Calculated properties

DFT-HSE06 run on tetragonal YCo2Ga2 (#129) finished: calculated band gap = 0.0 eV
r2SCAN+rVV10+SOC run on Ta5TiIn2 (I4/mmm) finished: calculated band gap = 0.0 eV
DFT-HSE06 run on hexagonal LaYO3 (#187) finished: calculated band gap = 3.2 eV
HISS run on orthorhombic Ti2TaGe6(0 0 1) surface (#21), 6.7 Å film finished: calculated band gap = 0.0 eV
DFT-HSE06 run on monoclinic LiPoO2Br (#11) finished: calculated band gap = 4.3 eV
DFT-HSE06 run on monoclinic Ba8AuIn2 (#12) finished: calculated band gap = 0.0 eV
DFT-HSE06 run on tetragonal LaRuIrP2 (#119) finished: calculated band gap = 0.0 eV
OFR2 run on tetragonal TiNi6Al (#123) finished: calculated band gap = 0.0 eV
DFT-r2SCAN run on La2PdIn2 (C2/m), (010) surface, 8.0 Å film finished: calculated band gap = 0.0 eV
DFT-PBEsol run on hexagonal Y3FeAl3Sn2(10-10) surface (#189), 18.6 Å film finished: calculated band gap = 0.0 eV
HISS run on orthorhombic HfNb2Sb (#63) finished: calculated band gap = 0.0 eV
HISS run on Hf6CN2 (P-31m), (11-20) surface, 8.3 Å film finished: calculated band gap = 0.0 eV
vdW-DF run on orthorhombic V3IrRh (#65) finished: calculated band gap = 0.0 eV
PBEsol+D3 run on monoclinic CdHg2Te3(0 1 0) surface (#9), 6.9 Å film finished: calculated band gap = 1.2 eV
DFT-HSE06 run on orthorhombic CaInBr3(1 1 0) surface (#63), 8.0 Å film finished: calculated band gap = 3.8 eV
HISS run on monoclinic SrSn5Te6(0 1 0) surface (#12), 20.2 Å film finished: calculated band gap = 0.7 eV